Relaxed structures from a DFT study of an ordered monolayer of the alcohol C18H38O (R-OH → RO* + H*, R = octadecyl, H* on a surface anion) on bare GaN(10-10)

They can include metastable forms, forms that only their symmetry keeps from distorting, and reference structures, such as a clean host or a free molecule. Many lattices were held, and may come from another functional. Learned potentials proposed many of the starting structures, and made any amorphous part.

A slab (36 C, 40 Ga, 76 H, 40 N and 2 O atoms), relaxed in rev-vdW-DF2 with the first 40 atoms held:
194
Lattice="-13.6372 -1.5158 0 -0.3234 -6.0632 0 0 0 54" pbc="T T F"
N -5.444 -6.62 1
N -13.497 -5.104 1
N -2.652 -5.104 1
N -10.705 -3.588 1
N -7.912 -2.072 1
Ga -12.642 -6.679 1.248
Ga -9.85 -5.163 1.248
Ga -7.057 -3.647 1.248
Ga -4.265 -2.131 1.248
Ga -1.473 -0.616 1.248
Ga -4.343 -5.317 1.797
Ga -12.396 -3.802 1.797
Ga -1.551 -3.802 1.797
Ga -9.604 -2.286 1.797
Ga -6.812 -0.77 1.797
N -10.855 -6.64 1.881
N -8.063 -5.125 1.881
N -5.271 -3.609 1.881
N -13.324 -2.093 1.881
N -2.479 -2.093 1.881
N -4.051 -5.856 3.729
N -12.104 -4.341 3.729
N -1.259 -4.341 3.729
N -9.312 -2.825 3.729
N -6.519 -1.309 3.729
Ga -11.179 -6.043 3.779
Ga -0.334 -6.043 3.779
Ga -8.387 -4.527 3.779
Ga -5.595 -3.012 3.779
Ga -2.803 -1.496 3.779
N -12.261 -7.38 4.649
Ga -5.745 -6.065 4.622
N -9.469 -5.864 4.649
Ga -2.953 -4.549 4.622
N -6.677 -4.348 4.649
Ga -11.006 -3.033 4.622
Ga -0.161 -3.033 4.622
N -3.885 -2.832 4.649
Ga -8.214 -1.517 4.622
N -1.093 -1.316 4.649
Ga -12.566 -6.813 6.512
N -5.445 -6.627 6.487
Ga -9.768 -5.314 6.522
N -13.493 -5.095 6.494
N -2.659 -5.1 6.503
Ga -6.987 -3.776 6.509
N -10.699 -3.594 6.494
Ga -4.185 -2.281 6.525
N -7.924 -2.062 6.502
Ga -1.396 -0.753 6.522
Ga -7.135 -6.807 7.408
N -10.877 -6.625 7.44
Ga -4.374 -5.313 7.417
N -8.066 -5.091 7.437
Ga -12.393 -3.773 7.407
Ga -1.567 -3.764 7.382
N -5.301 -3.594 7.431
Ga -9.627 -2.276 7.422
N -13.325 -2.059 7.438
N -2.488 -2.058 7.433
Ga -11.144 -6.052 9.322
N -4.075 -5.88 9.293
Ga -8.395 -4.564 9.319
N -12.087 -4.352 9.28
N -1.23 -4.361 9.299
Ga -5.55 -3.012 9.313
N -9.319 -2.852 9.319
N -6.503 -1.315 9.28
Ga -0.017 -0.022 9.325
Ga -2.792 -1.509 9.379
Ga -3.031 -4.431 9.933
Ga -0.228 -2.87 9.952
Ga -8.279 -1.384 9.953
N -3.878 -2.837 10.147
N -9.471 -5.857 10.183
N -6.667 -4.355 10.187
N -11.923 -1.333 10.175
N -1.096 -1.289 10.212
Ga -5.751 -6.096 10.286
Ga -11.007 -3.064 10.287
H -12.387 -7.158 11.169
H -6.831 -4.055 11.16
H -4.474 -4.257 12.022
O -5.382 -0.667 12.001
O -11.106 -3.303 12.088
H -3.3 -5.561 12.431
H -9.584 -4.716 12.431
C -4.162 -4.966 12.812
C -10.472 -4.272 12.923
H -2.978 -2.456 12.853
C -5.321 -5.916 13.102
H -11.173 -5.114 13.118
H -1.736 -3.649 13.286
H -9.31 -1.825 13.298
H -6.182 -5.311 13.46
C -2.63 -3.112 13.674
H -8.061 -3.016 13.729
H -1.423 -0.573 13.8
H -4.722 -0.533 13.932
C -3.727 -4.125 14.011
C -9.003 -2.543 14.083
C -10.083 -3.612 14.237
H -0.208 -1.764 14.266
H -8.175 -6.121 14.432
H -4.608 -3.576 14.396
C -1.122 -1.249 14.624
H -10.99 -3.156 14.678
H -3.389 -4.786 14.832
H -0.33 -4.739 14.886
H -9.745 -4.391 14.946
C -2.229 -2.271 14.885
H -6.682 -1.267 14.968
C -7.941 -6.816 15.263
H -3.126 -1.74 15.262
H -12.737 -7.433 15.361
C -8.735 -1.783 15.382
H -6.837 -4.285 15.586
C -13.677 -6.952 15.697
H -1.914 -2.941 15.709
H -9.669 -1.28 15.7
C -0.803 -0.432 15.877
H -12.58 -4.411 16.022
H -5.654 -5.489 16.11
H -2.053 -6.003 16.234
H -8.49 -2.502 16.188
C -6.591 -4.981 16.413
C -7.704 -6.018 16.545
H -11.377 -5.589 16.554
H -5.46 -2.463 16.688
H -0.504 -1.121 16.691
H -8.645 -5.513 16.843
C -12.327 -5.101 16.849
C -13.421 -6.159 16.98
H -4.283 -3.677 17.198
H -11.235 -2.56 17.201
H -0.726 -4.157 17.301
H -7.463 -6.714 17.372
C -5.207 -3.154 17.517
C -6.331 -4.176 17.684
H -13.157 -6.861 17.795
H -10.055 -3.745 17.764
H -4.048 -0.635 17.771
H -7.26 -3.656 17.991
C -11.01 -3.252 18.035
C -12.113 -4.304 18.136
H -2.871 -1.858 18.262
H -10.24 -6.775 18.395
H -13.064 -3.811 18.421
H -6.082 -4.865 18.514
C -3.787 -1.33 18.594
C -4.915 -2.344 18.778
H -2.938 -4.881 18.85
H -11.88 -5.002 18.963
H -8.753 -1.908 18.97
H -5.835 -1.816 19.1
C -9.705 -1.406 19.231
H -1.762 -6.11 19.327
C -10.817 -2.449 19.321
H -8.901 -4.961 19.577
H -4.658 -3.033 19.606
H -11.768 -1.946 19.586
C -2.673 -5.58 19.669
H -1.459 -3.103 19.904
C -3.479 -0.528 19.857
H -7.762 -6.169 20.18
H -4.718 -6.064 20.19
H -10.601 -3.141 20.158
C -8.707 -5.645 20.427
H -0.302 -4.343 20.399
C -9.838 -6.668 20.52
C -1.204 -3.792 20.733
H -7.544 -3.113 20.741
H -3.215 -1.225 20.677
H -10.785 -6.149 20.773
C -2.35 -4.782 20.931
H -13.667 -2.813 20.906
H -3.255 -4.237 21.264
H -6.406 -4.32 21.376
H -12.481 -4.034 21.364
H -9.316 -1.299 21.359
C -7.365 -3.811 21.575
C -8.505 -4.822 21.699
C -13.37 -3.489 21.73
H -2.096 -5.481 21.752
H -9.447 -4.294 21.945
C -0.86 -2.975 21.979
H -1.762 -2.437 22.33
H -8.31 -5.504 22.547
H -7.244 -3.215 22.493
H -12.184 -1.948 22.729
H -0.571 -3.659 22.8
C -12.991 -2.664 22.958
H -0.216 -0.573 23.334
H -12.641 -3.312 23.779

A slab (36 C, 40 Ga, 76 H, 40 N and 2 O atoms), relaxed in rev-vdW-DF2 with the first 40 atoms held:
194
Lattice="-2.1454 10.6106 0 -8.053 1.5158 0 0 0 54" pbc="T T F"
N -2.328 0.959 1
N -7.589 3.991 1
N -4.797 5.507 1
N -2.005 7.022 1
N -7.266 10.054 1
Ga -6.734 2.416 1.248
Ga -3.942 3.932 1.248
Ga -1.15 5.448 1.248
Ga -6.411 8.479 1.248
Ga -3.619 9.995 1.248
Ga -1.228 2.262 1.797
Ga -6.489 5.293 1.797
Ga -3.697 6.809 1.797
Ga -8.957 9.841 1.797
Ga -6.165 11.357 1.797
N -4.948 2.455 1.881
N -2.155 3.97 1.881
N -7.416 7.002 1.881
N -4.624 8.518 1.881
N -9.885 11.549 1.881
N -0.935 1.723 3.729
N -6.196 4.754 3.729
N -3.404 6.27 3.729
N -8.665 9.302 3.729
N -5.873 10.818 3.729
Ga -0.011 0.02 3.779
Ga -5.272 3.052 3.779
Ga -2.48 4.567 3.779
Ga -7.74 7.599 3.779
Ga -4.948 9.115 3.779
Ga -2.63 1.514 4.622
N -6.354 1.715 4.649
N -3.561 3.231 4.649
Ga -7.89 4.546 4.622
Ga -5.098 6.062 4.622
N -8.822 6.263 4.649
Ga -2.306 7.578 4.622
N -6.03 7.778 4.649
N -3.238 9.294 4.649
Ga -7.567 10.609 4.622
N -2.322 0.969 6.519
Ga -6.657 2.268 6.524
Ga -3.853 3.778 6.525
N -7.601 3.981 6.471
Ga -1.085 5.317 6.508
N -4.774 5.507 6.473
N -2.02 7.031 6.517
Ga -6.335 8.346 6.509
Ga -3.537 9.857 6.531
N -7.273 10.052 6.494
Ga -6.493 5.301 7.334
Ga -1.209 2.283 7.442
N -4.951 2.467 7.411
Ga -3.728 6.817 7.431
N -7.431 7.019 7.417
N -4.649 8.534 7.447
Ga -8.973 9.89 7.418
Ga -6.187 11.367 7.421
N -2.148 4.005 7.464
N -9.909 11.592 7.458
N -6.164 4.713 9.11
Ga -7.742 7.603 9.247
Ga -5.258 2.976 9.327
Ga -4.907 9.131 9.329
N -8.67 9.286 9.286
N -5.882 10.803 9.3
Ga -8.01 1.508 9.424
N -0.872 1.741 9.393
Ga -2.499 4.513 9.353
N -3.441 6.224 9.392
Ga -2.695 1.64 9.975
Ga -2.395 7.722 9.97
N -6.028 7.751 10.142
N -6.339 1.734 10.246
N -3.573 3.238 10.216
Ga -7.73 4.583 10.183
Ga -5.229 6 10.17
N -8.779 6.235 10.202
N -3.256 9.309 10.235
Ga -7.625 10.671 10.28
H -6.297 8.13 11.071
H -8.883 6.557 11.176
O -6.358 5.199 11.666
O -7.328 9.632 11.824
H -4.169 1.47 12.182
H -4.929 10.92 12.18
H -4.935 3.787 12.269
H -4.69 7.131 12.569
C -5.716 4.433 12.714
H -3.309 6.012 12.745
C -3.644 0.695 12.776
C -6.766 10.159 13.015
H -2.728 3.239 13.064
H -1.3 2.207 13.244
H -6.472 3.773 13.176
C -4.173 6.459 13.282
H -3.367 9.181 13.426
H -1.902 8.215 13.612
H -6.249 9.335 13.552
H -7.569 10.522 13.691
C -2.218 2.551 13.767
C -5.127 5.362 13.768
C -3.126 1.354 14.049
H -1.516 5.236 14.118
C -2.83 8.522 14.135
H -8.107 5.769 14.251
H -5.952 5.852 14.317
H -4.595 4.733 14.505
C -3.686 7.299 14.467
H -8.141 2.175 14.571
H -2.59 0.615 14.675
H -6.643 1.25 14.687
H -3.991 1.696 14.651
C -0.978 4.539 14.791
C -1.834 3.301 15.038
H -4.578 7.643 15.028
C -7.584 1.476 15.225
H -3.133 6.646 15.169
H -8.348 8.717 15.192
H -6.883 7.751 15.368
C -2.484 9.289 15.416
H -2.757 3.601 15.573
H -1.302 2.617 15.727
H -6.904 4.123 15.723
H -5.452 3.132 15.889
C -7.826 8.026 15.88
H -3.425 9.537 15.946
C -8.674 6.777 16.088
H -1.933 8.616 16.102
H -7.149 10.687 16.292
C -6.395 3.41 16.4
H -5.692 9.708 16.485
C -7.258 2.16 16.555
H -1.555 5.538 16.618
H -8.145 6.078 16.765
H -5.682 6.057 16.844
H -4.241 5.055 17.029
C -6.638 9.993 16.987
H -8.201 2.424 17.074
H -6.744 1.439 17.22
C -7.5 8.749 17.184
H -3.842 2.056 17.403
C -5.183 5.349 17.533
H -2.38 1.083 17.578
C -6.063 4.114 17.717
H -8.445 9.034 17.691
H -4.482 7.996 17.914
H -6.989 8.051 17.876
C -3.323 1.361 18.091
H -3.037 7.001 18.1
H -7.003 4.407 18.224
C -6.32 10.721 18.29
H -5.562 3.403 18.4
H -2.638 4.026 18.507
C -3.97 7.306 18.614
H -1.191 3.03 18.668
C -4.847 6.074 18.836
H -7.266 10.998 18.796
H -3.268 9.961 18.921
H -5.802 10.03 18.983
H -1.819 8.974 19.113
C -2.123 3.322 19.19
H -5.785 6.376 19.343
C -2.993 2.084 19.395
H -4.339 5.376 19.53
H -1.392 5.976 19.6
C -2.746 9.29 19.632
H -8.01 6.475 19.756
H -3.933 2.374 19.905
H -7.955 2.87 19.893
C -3.616 8.062 19.894
H -6.516 1.86 20.014
H -2.481 1.384 20.082
C -8.936 6.782 20.281
H -4.545 8.374 20.409
C -1.769 4.04 20.491
C -7.406 2.197 20.577
H -3.095 7.381 20.595
H -8.204 9.461 20.689
H -6.749 8.457 20.846
C -2.373 10.078 20.888
H -2.7 4.341 21.011
H -1.258 3.332 21.171
C -7.694 8.734 21.342
H -3.295 10.408 21.406
H -6.354 3.855 21.541
C -8.566 7.501 21.578
H -9.899 10.93 21.6
C -6.956 2.972 21.814
H -1.438 6.278 22.109
H -8.041 6.795 22.247
H -7.441 9.245 22.284
H -7.821 3.326 22.401
H -6.344 2.339 22.477

A slab (36 C, 40 Ga, 76 H, 40 N and 2 O atoms), relaxed in rev-vdW-DF2 with the first 40 atoms held:
194
Lattice="-13.6372 -1.5158 0 -0.3234 -6.0632 0 0 0 54" pbc="T T F"
N -5.444 -6.62 1
N -13.497 -5.104 1
N -2.652 -5.104 1
N -10.705 -3.588 1
N -7.912 -2.072 1
Ga -12.642 -6.679 1.248
Ga -9.85 -5.163 1.248
Ga -7.057 -3.647 1.248
Ga -4.265 -2.131 1.248
Ga -1.473 -0.616 1.248
Ga -4.343 -5.317 1.797
Ga -12.396 -3.802 1.797
Ga -1.551 -3.802 1.797
Ga -9.604 -2.286 1.797
Ga -6.812 -0.77 1.797
N -10.855 -6.64 1.881
N -8.063 -5.125 1.881
N -5.271 -3.609 1.881
N -13.324 -2.093 1.881
N -2.479 -2.093 1.881
N -4.051 -5.856 3.729
N -12.104 -4.341 3.729
N -1.259 -4.341 3.729
N -9.312 -2.825 3.729
N -6.519 -1.309 3.729
Ga -11.179 -6.043 3.779
Ga -0.334 -6.043 3.779
Ga -8.387 -4.527 3.779
Ga -5.595 -3.012 3.779
Ga -2.803 -1.496 3.779
N -12.261 -7.38 4.649
Ga -5.745 -6.065 4.622
N -9.469 -5.864 4.649
Ga -2.953 -4.549 4.622
N -6.677 -4.348 4.649
Ga -11.006 -3.033 4.622
Ga -0.161 -3.033 4.622
N -3.885 -2.832 4.649
Ga -8.214 -1.517 4.622
N -1.093 -1.316 4.649
Ga -12.561 -6.828 6.526
N -5.437 -6.624 6.489
Ga -9.778 -5.304 6.522
N -13.498 -5.111 6.491
N -2.656 -5.094 6.502
Ga -6.985 -3.779 6.51
N -10.712 -3.586 6.501
Ga -4.182 -2.28 6.517
N -7.913 -2.062 6.496
Ga -1.401 -0.749 6.512
Ga -7.133 -6.8 7.4
N -10.87 -6.609 7.445
Ga -4.362 -5.307 7.414
N -8.07 -5.089 7.432
Ga -12.42 -3.8 7.42
Ga -1.549 -3.776 7.416
N -5.29 -3.592 7.428
Ga -9.623 -2.252 7.389
N -13.347 -2.08 7.434
N -2.484 -2.062 7.439
Ga -13.932 -7.574 9.314
N -4.058 -5.879 9.306
Ga -8.41 -4.571 9.316
N -12.115 -4.37 9.297
N -1.241 -4.357 9.296
Ga -5.555 -3.01 9.3
N -9.301 -2.844 9.304
Ga -2.817 -1.532 9.324
N -6.501 -1.313 9.263
Ga -11.161 -6.066 9.394
Ga -3.027 -4.416 9.962
Ga -11.097 -2.915 9.969
Ga -8.274 -1.369 9.966
N -6.668 -4.35 10.132
N -12.272 -7.381 10.197
Ga -5.756 -6.074 10.249
N -9.467 -5.845 10.224
N -3.896 -2.821 10.199
N -1.081 -1.346 10.155
Ga -13.791 -4.581 10.286
H -6.796 -4.135 11.131
H -1.218 -1.103 11.147
H -7.271 -2.202 11.721
H -1.598 -5.377 11.981
O -5.762 -6.194 12.076
O -13.64 -4.683 12.105
H -12.809 -6.569 12.493
H -4.902 -2.117 12.457
H -8.702 -4.24 12.561
C -7.033 -1.892 12.772
C -5.608 -1.336 12.803
C -13.569 -5.869 12.89
C -1.278 -5.071 13.004
H -2.465 -1.456 13.023
H -7.759 -1.105 13.036
H -2.045 -4.36 13.357
H -6.4 -3.859 13.43
H -10.126 -6.136 13.539
C -8.555 -3.809 13.573
H -0.111 -0.929 13.569
H -9.366 -3.068 13.717
C -7.193 -3.12 13.664
H -13.247 -5.564 13.907
H -5.363 -1.115 13.859
C -0.903 -0.237 13.915
C -2.228 -0.999 14.006
H -3.375 -6.352 14.213
H -3.768 -3.296 14.156
H -7.828 -5.619 14.489
C -9.993 -5.702 14.551
C -8.681 -4.923 14.61
H -11.232 -1.963 14.628
H -10.842 -5.004 14.69
H -7.014 -2.807 14.711
H -0.929 -5.967 14.929
H -1.376 -2.79 14.872
C -2.215 -2.098 15.074
H -5.074 -5.178 15.188
C -3.526 -2.881 15.154
H -4.349 -2.182 15.391
H -8.889 -1.445 15.452
C -10.055 -6.805 15.608
H -8.56 -4.488 15.623
C -11.046 -1.52 15.626
H -12.585 -3.84 15.73
H -12.207 -6.881 15.803
H -2.721 -4.725 15.967
H -1.997 -1.644 16.061
C -4.877 -4.762 16.196
C -3.543 -4.014 16.179
H -6.145 -0.993 16.232
H -5.696 -4.041 16.385
H -10.237 -3.323 16.513
H -9.882 -6.359 16.608
C -12.389 -3.398 16.727
C -11.074 -2.621 16.688
H -0.294 -4.202 16.839
H -13.225 -2.696 16.911
H -3.802 -0.538 17.056
C -6.283 -6.627 17.237
C -4.948 -5.882 17.233
H -3.334 -3.605 17.187
H -7.525 -2.884 17.291
H -7.107 -5.907 17.408
H -11.579 -5.205 17.606
H -10.883 -2.172 17.683
C -13.731 -5.272 17.834
C -12.413 -4.5 17.788
H -1.627 -6.094 17.953
H -0.927 -3.049 18.015
H -5.193 -2.385 18.118
H -4.762 -5.46 18.24
C -7.351 -2.44 18.292
C -6.027 -1.675 18.285
H -8.89 -4.791 18.392
H -8.186 -1.73 18.453
H -12.927 -7.078 18.718
H -12.216 -4.054 18.783
C -13.76 -6.371 18.897
C -1.443 -5.625 18.941
H -2.277 -4.913 19.091
H -2.682 -1.85 19.06
H -6.569 -4.248 19.19
H -5.85 -1.239 19.288
C -8.725 -4.31 19.378
C -7.405 -3.54 19.353
H -10.265 -6.623 19.512
H -9.564 -3.601 19.509
H -13.563 -5.922 19.89
H -0.335 -1.347 19.881
C -1.172 -0.636 20.027
H -4.054 -3.74 20.144
C -2.491 -1.408 20.059
H -3.326 -0.704 20.239
H -7.933 -6.074 20.348
H -7.226 -3.091 20.35
C -10.089 -6.164 20.506
C -8.781 -5.373 20.476
H -11.293 -2.453 20.616
H -10.936 -5.469 20.67
H -1.688 -3.216 20.927
H -1 -0.166 21.015
C -3.845 -3.288 21.129
C -2.525 -2.517 21.112
H -4.692 -2.623 21.368
H -8.939 -1.88 21.409
H -8.627 -4.888 21.459
C -11.097 -1.985 21.596
C -9.79 -1.193 21.576
H -11.954 -1.33 21.822
H -3.835 -4.1 21.874
H -2.339 -2.077 22.109
H -11.078 -2.787 22.351
H -9.942 -6.798 22.567
